Simulation summary

DFT-HSE06 gives monoclinic GaLiRhZn in Pm, monoclinic (uniaxial strain ∥ [001]: +2.25%) a theoretical bandgap of 0.0 eV.
DFT-r2SCAN predicts that orthorhombic LiNOV in Pmmn, orthorhombic has an enthalpy of formation of -1.9 eV/atom.
DFT-r2SCAN predicts that tetragonal AlInMn₂ in P4/mmm, tetragonal has a near-Fermi-level density of states (DOS, window half-width ≈ 0.2 eV) of 0.564 states/eV per atom, an average Fermi velocity of 4.544 10⁵ m/s, a spin polarization ratio near the Fermi energy of -45.20 % and a highest spin moment of any atom of 3.228 μB.
DFT-PBEsol gives monoclinic Co₄CuNi₃ in P2/m, monoclinic a density ρ of 9.411 g/cc, an average distance from each atom to its closest neighbor of 2.431 Å, an a of 4.290 Å, a lattice parameter b of 2.439 Å, a lattice constant c of 8.137 Å and a conventional unit-cell parameter β of 99.87 °.
HSE12s predicts that orthorhombic Cl₃FK₂V in Immm, orthorhombic (in the ferromagnetic phase) has a highest spin moment of any atom of 2.697 μB.
SevenNet-l3i5 (machine-learned potential) gives Mo2NbGe2 in P4/mbm a compression modulus of 178 GPa.
DFT-HSE06 predicts that cubic GaGdO₃ in Pm3̄m, cubic (at the lattice parameters of LaGaO₃) has an extinction coefficient k at 589 nm of 0.000.
rVV10 gives C4H20B4Cl2N2O6 in P-1 (at 1 GPa) a theoretical bandgap of 3.8 eV.
r²SCAN+D3(BJ) gives monoclinic C₆H₁₄S₅ in C2, monoclinic (external pressure of 3 GPa) a volume of 10 Å3/atom.
vdW-DF3-opt1 predicts that tetragonal Au₂GeLaSb in P4/nmm, tetragonal has a near-Fermi-level density of states (DOS, window half-width ≈ 0.2 eV) of 0.323 states/eV per atom.
optB88-vdW gives tetragonal Mn₂P₂Sc in I4/mmm, tetragonal a magnetic moment per atom of 0.3 Bohr magnetons per atom.
DFT-HSE06 gives orthorhombic B₄CoFe₂La₂Pt in C222, orthorhombic (uniaxial strain ∥ [001]: +0.75%) a theoretical bandgap of 0.0 eV.
DFT-r2SCAN predicts that hexagonal Al₃CeFe₂ in P6/mmm, hexagonal (remark: not the ground state; doubtful) has a volume of 17 Å3/atom.
DFT-PBEsol gives rhombohedral Li₂Mn₂NiO₆ in R3, rhombohedral a magnetic moment per atom of 0.2 Bohr magnetons per atom.
DFT-PBEsol predicts that tetragonal HfO₈Zr₃ in I4̄2m, tetragonal has a theoretical Eg (direct) of 4.110 eV.
DFT-r2SCAN gives tetragonal Cu₂GaMg in I4̄m2, tetragonal a near-Fermi-level density of states (DOS, window half-width ≈ 0.2 eV) of 0.288 states/eV per atom and an average Fermi velocity of 9.140 10⁵ m/s.
DFT-PBEsol gives trigonal GePb₅Sn₆ in P3m1, trigonal a near-Fermi-level density of states (DOS, window half-width ≈ 0.4 eV) of 0.268 states/eV per atom.
HSE06+D3(BJ) gives triclinic C₁₂H₁₂Cl₄N₂Ni in P1̄, triclinic a theoretical Eg (direct) of 2.336 eV.
DFT-PBEsol predicts that tetragonal Al₂Ir₂La in I4/mmm, tetragonal has a compression modulus of 126 GPa.
mBEEF gives MoNi3Co2 in P-6m2 an enthalpy of formation of 0.1 eV/atom.
DFT-PBE predicts that orthorhombic B₂CV₂ in Cmcm, orthorhombic has an a of 3.144 Å, a lattice parameter b of 17.68 Å and a lattice constant c of 2.950 Å.
PBEsol+DMFT predicts that orthorhombic CoPtRhTa in Pmmm, orthorhombic (uniaxial strain ∥ [001]: -0.5%) has a max. long-lived d moment (PM state) of 0.374 μB, a largest instantaneous d-shell magnetic moment of 1.486 μB and a quasiparticle mass enhancement of 1.467.
PBEsol+SOC predicts that tetragonal Bi₂LuY in P4/mmm, tetragonal (at the lattice parameters of YUBi₂) has a theoretical bandgap of 0.0 eV.
rev-vdW-DF2 gives Ga7AlSe5S3 in P3m1 (+1.5% biaxial strain in the (0001) plane) an energy difference ΔE with respect to the unstrained lattice of 3.271 meV atom⁻¹ and an average in-plane stress (σxx + σyy)/2 (tensile > 0) of 1.623 GPa.